First-principles data

Task: estimate the r²SCAN result for La6Mg22Al (space group Fm-3m).
Answer: cell volume per atom 26 Å3/atom